Simulation summary

intermetallic TaNbVRh (P4mm) by r²SCAN → maximum ρλ over the transport axes 16.8 ×10⁻¹⁶ Ω m², spin polarisation of the current -14 %
Nb4ZnC2 (niobium zinc carbide) (Cmcm) by r²SCAN → maximum ρλ over the transport axes 51.6 ×10⁻¹⁶ Ω m²
Sc4ZrAl (Cmmm) by r²SCAN → maximum ρλ over the transport axes 26.8 ×10⁻¹⁶ Ω m²
intermetallic V6MnFe (P4/mmm) by r²SCAN → maximum ρλ over the transport axes 7.91 ×10⁻¹⁶ Ω m², spin polarisation of the current -41 %
MoNiPd (Imm2) by r²SCAN → maximum ρλ over the transport axes 13.4 ×10⁻¹⁶ Ω m²
NbVCr (Imma) by r²SCAN → maximum ρλ over the transport axes 16.9 ×10⁻¹⁶ Ω m²
LaGaGe2 (lanthanum gallium germanide) (P-3m1) by r²SCAN → maximum ρλ over the transport axes 54.1 ×10⁻¹⁶ Ω m²
CoPd3Pt4 (I4/mmm) by r²SCAN → maximum ρλ over the transport axes 10.2 ×10⁻¹⁶ Ω m², spin polarisation of the current 14 %
Ti3Mn8In (Cm) by r²SCAN → maximum ρλ over the transport axes 80.3 ×10⁻¹⁶ Ω m²
BaCoSi2 (barium cobalt silicide) (R-3m) by r²SCAN → maximum ρλ over the transport axes 49.8 ×10⁻¹⁶ Ω m²
Ti2V4Ga3C3 (C2/c) by r²SCAN → maximum ρλ over the transport axes 40.0 ×10⁻¹⁶ Ω m²
intermetallic CoPd4Ag (P4/mmm) by r²SCAN → maximum ρλ over the transport axes 42.5 ×10⁻¹⁶ Ω m²
intermetallic Ti2IrPt (P4/mmm) by r²SCAN → maximum ρλ over the transport axes 10.3 ×10⁻¹⁶ Ω m²
TaNbS4 (P-6m2) by r2SCAN+rVV10 → maximum ρλ over the transport axes 82.9 ×10⁻¹⁶ Ω m², spin polarisation of the current 15 %
intermetallic Hf2MoRu (P4/mmm) by r²SCAN → maximum ρλ over the transport axes 7.61 ×10⁻¹⁶ Ω m²
BiMgFe2O6 (bismuth magnesium iron oxide) (R3) by r2SCAN+U → maximum ρλ over the transport axes 198 ×10⁻¹⁶ Ω m², spin polarisation of the current -51 %
Ba2SrAl2Ge2 (barium strontium aluminum germanide) (Immm) by r²SCAN → maximum ρλ over the transport axes 478 ×10⁻¹⁶ Ω m²
intermetallic Pd9In2Sn (P4/mmm) by r²SCAN → maximum ρλ over the transport axes 14.4 ×10⁻¹⁶ Ω m²
MnNb4S8 (manganese niobium sulfide) (P63/mmc) by r²SCAN → maximum ρλ over the transport axes 84.4 ×10⁻¹⁶ Ω m², spin polarisation of the current -15 %
Co4Ga (I4/m) by r²SCAN → maximum ρλ over the transport axes 9.45 ×10⁻¹⁶ Ω m², spin polarisation of the current 77 %
intermetallic CuAg2Zn4 (P1) by r²SCAN → maximum ρλ over the transport axes 12.5 ×10⁻¹⁶ Ω m²
Ba2Au2SnAs (barium gold tin arsenide) (P-6m2) by r²SCAN → maximum ρλ over the transport axes 575 ×10⁻¹⁶ Ω m², spin polarisation of the current -14 %
DyPtSi (Pnma) by r²SCAN → maximum ρλ over the transport axes 25.6 ×10⁻¹⁶ Ω m²
Ni5GeP2 (Immm) by r²SCAN → maximum ρλ over the transport axes 13.0 ×10⁻¹⁶ Ω m²
intermetallic Y2PdGa7 (P4mm) by r²SCAN → maximum ρλ over the transport axes 63.6 ×10⁻¹⁶ Ω m²
intermetallic Y2AuIn8 (P4/mmm) by r²SCAN → maximum ρλ over the transport axes 25.4 ×10⁻¹⁶ Ω m²
intermetallic Mg8Au6Al (R-3) by r²SCAN → maximum ρλ over the transport axes 20.0 ×10⁻¹⁶ Ω m²
ordered PdGa0.75Al0.25 (R3) by r²SCAN → maximum ρλ over the transport axes 18.1 ×10⁻¹⁶ Ω m²
intermetallic YSc2 (C2/m) by r²SCAN → maximum ρλ over the transport axes 68.0 ×10⁻¹⁶ Ω m²
Mg2Co3Si (magnesium cobalt silicide) (P63/mmc) by r²SCAN → maximum ρλ over the transport axes 23.6 ×10⁻¹⁶ Ω m²
Ce6TaO12 (R-3) by r2SCAN+U → maximum ρλ over the transport axes 183 ×10⁻¹⁶ Ω m², spin polarisation of the current 100 %
Zr2V2SnSi (zirconium vanadium tin silicide) (P4mm) by r²SCAN → maximum ρλ over the transport axes 46.4 ×10⁻¹⁶ Ω m²